DFT results

r²SCAN with independent particles and G0W0's gap, at 1064 nm run on trigonal SrGaSnH [P3m1] finished: double refraction at 1064 nm (if that is longer than the direct-gap wavelength) = 0.884, sub-direct-gap refractive index n(1064 nm) = 3.86
r²SCAN with independent particles and G0W0's gap, at 1064 nm run on BaAlSnH [P3m1] finished: double refraction at 1064 nm (if that is longer than the direct-gap wavelength) = 0.558, sub-direct-gap refractive index n(1064 nm) = 3.74
r²SCAN+rVV10 with independent particles and G0W0's gap, at 1064 nm run on hexagonal NaBaSb [P-62m] finished: double refraction at 1064 nm (if that is longer than the direct-gap wavelength) = 0.039, sub-direct-gap refractive index n(1064 nm) = 2.90